## C15 TiCo2 [Fd-3m], V substituting for Ti, 1 in 8
WC results
remark: doubtful
net spin moment of the cell: 0.014 μB

## rock-salt cesium chloride, (001) slab, 13.8 Å film
vdW-DF-C09 results
surface energy: 0.23 J/m2

## cubic CsRbW₄O₁₂ [F4̄3m]
DFT-PBE results
density of states within about 0.4 eV of the Fermi level: 0.500 states/eV per atom

## orthorhombic TiNbGe₄ [Amm2], neutral interstitial C, 30-atom cell, from the pure elements
rev-vdW-DF2 results
remark: doubtful: it includes the strain energy of another functional's geometry
formation energy: 2.74 eV